Experiment gives unstrained Nb2O5 (N, C2/m) a highest zone-centre phonon of 995 cm⁻¹ (298 K).
Task: estimate the SOGGA11 result for Nb₂O₅ (C2/m) (-0.8% [100] uniaxial strain) (remark: doubtful: it relaxed to a cell whose proportions differ from the given one's by over 8%; without LO-TO splitting).
Answer: ω_max(Γ) 944 cm^-1

Task: estimate the PBEsol result for Ga₃AlPAs₂Sb (P1).
Answer: enthalpy of formation -0.29 eV per atom

Q: What does HSE06 give for Ba₈SiGe₃O₁₆ (Pm)?
A: The ρ is 5.659 g/cm³, the mean nearest-neighbour distance is 1.978 Å, the lattice parameter a is 7.559 Å, the lattice constant b is 5.910 Å, the unit-cell parameter c is 10.51 Å and the conventional-cell β is 90.11 deg.

Task: estimate the HISS result for SrLa2InN (P4/mmm).
Answer: near-Fermi-level density of states (DOS, window half-width ≈ 0.4 eV) 0.333 states/eV per atom

Task: estimate the HSE06 result for TiCu₂Ag₂Te₄ (I4̄2m) (+0.75% (001) biaxial strain).
Answer: min. optical phonon freq. at Γ (imag. as negative) 43.99 cm^-1

Task: estimate the BEEF-vdW result for Ga₂Cu₄PtNi₅ (C2/m).
Answer: enthalpy of formation -0.18 eV per atom

Task: estimate the r2SCAN result for Cu2Hg2Ga2TeS5 (P1) (on the lattice of Cu2Hg2In2TeS5).
Answer: min. optical phonon freq. at Γ (imag. as negative) 27.22 cm^-1

Task: estimate the HSE06 result for AlGa₅P₆ (C222).
Answer: calculated band gap 2.29 eV

Task: estimate the vdW-DF3-opt2 result for CaCs₂I₂Cl₂ (I4/mmm).
Answer: enthalpy of formation -2.09 eV per atom

Q: What does r2SCAN give for Al₆RhRu₅ (P4/mmm)?
A: The atomic volume is 13.2 Å³/atom.

Q: What does PBEsol give for NaKS (P6₃/mmc)?
A: The average electron effective mass is 0.27 m0.

Task: estimate the WC result for Cs2CaCd2Se4 (C2/m).
Answer: calculated band gap 1.51 eV